{"compound": "CeNiB4", "space_group": "I4/mmm", "system": "neutral Ni vacancy, 24-atom cell, from the pure elements", "method": "r2SCAN+rVV10", "defect formation enthalpy ΔH_f [eV]": 2.50}
{"compound": "orthorhombic YMnSi", "space_group": "Pnma, No. 62", "system": "neutral V_{Y} center, 24-atom simulation cell, with respect to the elemental phases", "method": "HSE06", "remark": "doubtful: it includes the strain energy of another functional's geometry", "defect formation enthalpy ΔH_f [eV]": 3.07}
{"compound": "tetragonal Mg2Cd3HgTe6", "space_group": "P-4m2, No. 115", "system": "neutral Cd_{Te} center (site 2 of 3), 24-atom simulation cell, with respect to the elemental phases", "method": "r2SCAN", "defect formation enthalpy ΔH_f [eV]": 3.94}
{"compound": "Ti4NbC3N2", "space_group": "R-3m", "system": "neutral C-on-N antisite, 40-atom cell, from the pure elements", "method": "PET-OMat-S (machine-learned potential)", "defect formation enthalpy ΔH_f [eV]": 1.77}
{"compound": "orthorhombic CaCuO2", "space_group": "Cmmm, No. 65", "system": "neutral V_{Ca} center, 32-atom simulation cell, with respect to the elemental phases", "method": "PET-OMat-S (machine-learned potential)", "defect formation enthalpy ΔH_f [eV]": 6.95}
{"compound": "trigonal Au5Cu3Sn8", "space_group": "P3m1, No. 156", "system": "neutral N_{i} center, 48-atom simulation cell, with respect to the elemental phases", "method": "SOGGA", "remark": "doubtful: it includes the strain energy of another functional's geometry", "defect formation enthalpy ΔH_f [eV]": 1.90}
{"compound": "tetragonal La2Ir4Sn3Ge", "space_group": "P-4m2, No. 115", "system": "neutral Ge_{Sn} center (4-fold site), 30-atom simulation cell, with respect to the elemental phases", "method": "SevenNet-l3i5 (machine-learned potential)", "defect formation enthalpy ΔH_f [eV]": -0.69}
{"compound": "VPt2Pd", "space_group": "P4/mmm", "system": "neutral Pd vacancy, 32-atom cell, from the pure elements", "method": "r2SCAN+rVV10", "defect formation enthalpy ΔH_f [eV]": 1.78}
{"compound": "tetragonal Ir3PtAl4", "space_group": "P4/mmm, No. 123", "system": "neutral V_{Pt} center, 32-atom simulation cell, with respect to the elemental phases", "method": "PBEsol", "defect formation enthalpy ΔH_f [eV]": 1.79}
{"compound": "triclinic Pb5SnSSe5", "space_group": "P1, No. 1", "system": "neutral V_{Se} center (site 2 of 5), 36-atom simulation cell, with respect to the elemental phases", "method": "r2SCAN", "defect formation enthalpy ΔH_f [eV]": 2.57}
{"compound": "cubic Laves phase PuAl2", "system": "neutral V_{Al} center, Pu-rich case, periodic cell with 24 atoms", "method": "TM", "remark": "doubtful: the cell isn't fully relaxed", "defect formation enthalpy ΔH_f [eV]": 1.19}
{"compound": "monoclinic HfTa2TiO8", "space_group": "Cm, No. 8", "system": "neutral V_{O} center (site 7 of 8), 36-atom simulation cell, with respect to the elemental phases", "method": "HSE06", "remark": "doubtful: it includes the strain energy of another functional's geometry", "defect formation enthalpy ΔH_f [eV]": 6.26}
{"compound": "hexagonal HfAuAl", "space_group": "P-6m2, No. 187", "system": "neutral Al_{Au} center, 36-atom simulation cell, with respect to the elemental phases", "method": "WC", "remark": "doubtful: it includes the strain energy of another functional's geometry", "defect formation enthalpy ΔH_f [eV]": 0.52}
{"compound": "orthorhombic Au2Ag7InSn2", "space_group": "Amm2, No. 38", "system": "neutral V_{Ag} center (next to 8 Ag and 4 Au), 36-atom simulation cell, with respect to the elemental phases", "method": "vdW-DF", "remark": "doubtful: it includes the strain energy of another functional's geometry", "defect formation enthalpy ΔH_f [eV]": 0.47}
{"compound": "rhombohedral CaLa3Pt8", "space_group": "R3m, No. 160", "system": "neutral La_{Pt} center (site 4 of 4), 48-atom simulation cell, with respect to the elemental phases", "method": "MACE-MPA-0 (machine-learned potential)", "defect formation enthalpy ΔH_f [eV]": 2.41}
{"compound": "Nb2Cr", "space_group": "I4/mmm", "system": "neutral H interstitial, 27-atom cell, Cr-rich", "method": "SOGGA", "remark": "doubtful: it includes the strain energy of another functional's geometry", "defect formation enthalpy ΔH_f [eV]": -0.53}
{"compound": "monoclinic Zr3TiMoC5", "space_group": "Cm, No. 8", "system": "neutral B_{i} center, 30-atom simulation cell, with respect to the elemental phases", "method": "HSE06", "remark": "doubtful: it includes the strain energy of another functional's geometry", "defect formation enthalpy ΔH_f [eV]": 1.23}
{"compound": "rhombohedral Ti2VRuO6", "space_group": "R3, No. 146", "system": "neutral Ti_{Ru} center, 40-atom simulation cell, with respect to the elemental phases", "method": "N12", "remark": "doubtful: it includes the strain energy of another functional's geometry", "defect formation enthalpy ΔH_f [eV]": -5.12}
{"compound": "Pd12Sn3Bi", "space_group": "P4/mmm", "system": "neutral Pd interstitial, 32-atom cell, from the pure elements", "method": "r2SCAN+SOC", "remark": "doubtful: it includes the strain energy of another functional's geometry", "defect formation enthalpy ΔH_f [eV]": 3.61}
{"compound": "tetragonal CaMg14Zr", "space_group": "P4/mmm, No. 123", "system": "neutral V_{Mg} center (site 2 of 5), 32-atom simulation cell, with respect to the elemental phases", "method": "HSE06", "remark": "doubtful: it includes the strain energy of another functional's geometry", "defect formation enthalpy ΔH_f [eV]": 0.81}
{"compound": "orthorhombic WMoGe2Si2", "space_group": "Amm2, No. 38", "system": "neutral V_{Mo} center, 36-atom simulation cell, with respect to the elemental phases", "method": "rev-vdW-DF2", "remark": "doubtful: it includes the strain energy of another functional's geometry", "defect formation enthalpy ΔH_f [eV]": 2.33}
{"compound": "CaIrSn", "space_group": "P31m", "system": "neutral Ir vacancy (next to 6 Ca and 3 Sn), 27-atom cell, from the pure elements", "method": "revTPSS", "remark": "doubtful: it includes the strain energy of another functional's geometry", "defect formation enthalpy ΔH_f [eV]": 0.19}
{"compound": "cubic Fe15Pd", "space_group": "Pm-3m, No. 221", "system": "neutral H_{i} center, Fe-rich case, periodic cell with 32 atoms", "method": "PBEsol", "defect formation enthalpy ΔH_f [eV]": 0.04}
{"compound": "tetragonal NbRuIr2", "space_group": "P4/mmm, No. 123", "system": "neutral Nb_{Ru} center, 32-atom simulation cell, with respect to the elemental phases", "method": "PET-OMat-S (machine-learned potential)", "defect formation enthalpy ΔH_f [eV]": 0.13}
{"compound": "trigonal Mo2Zn9Al3", "space_group": "P-3m1, No. 164", "system": "neutral Al_{Mo} center, 42-atom simulation cell, with respect to the elemental phases", "method": "r2SCAN", "defect formation enthalpy ΔH_f [eV]": 2.12}
{"compound": "orthorhombic Ba2Pt3PdGa4", "space_group": "C222, No. 21", "system": "neutral Pt_{Ga} center (site 2 of 3), 30-atom simulation cell, with respect to the elemental phases", "method": "WC", "remark": "doubtful: it includes the strain energy of another functional's geometry", "defect formation enthalpy ΔH_f [eV]": 0.64}
{"compound": "tetragonal Zr3PbO8", "space_group": "I-42m, No. 121", "system": "neutral V_{Zr} center (4-fold site), 24-atom simulation cell, with respect to the elemental phases", "method": "HSE06", "defect formation enthalpy ΔH_f [eV]": 16.84}
{"compound": "In2Al3BAs6", "space_group": "Cm", "system": "neutral Al vacancy (site 1 of 3), 36-atom cell, from the pure elements", "method": "HSE06", "remark": "doubtful: it includes the strain energy of another functional's geometry", "defect formation enthalpy ΔH_f [eV]": 4.43}
{"compound": "CaAuAl4Ge2", "space_group": "R-3m", "system": "neutral C interstitial, 32-atom cell, from the pure elements", "method": "PBEsol", "defect formation enthalpy ΔH_f [eV]": 2.93}
{"compound": "orthorhombic HfGeSi2O8", "space_group": "Immm, No. 71", "system": "neutral V_{O} center (next to 2 Si), 36-atom simulation cell, with respect to the elemental phases", "method": "HSE06", "remark": "doubtful", "defect formation enthalpy ΔH_f [eV]": 6.27}
{"compound": "rhombohedral In8As3Sb5", "space_group": "R3m, No. 160", "system": "neutral V_{In} center (site 2 of 8), 48-atom simulation cell, with respect to the elemental phases", "method": "PET-OMat-S (machine-learned potential)", "defect formation enthalpy ΔH_f [eV]": 1.99}
{"compound": "tetragonal MgCd2Zn2O5", "space_group": "I-4m2, No. 119", "system": "neutral V_{O} center (next to 4 Zn), 50-atom simulation cell, with respect to the elemental phases", "method": "HSE06", "remark": "doubtful: it includes the strain energy of another functional's geometry", "defect formation enthalpy ΔH_f [eV]": 4.02}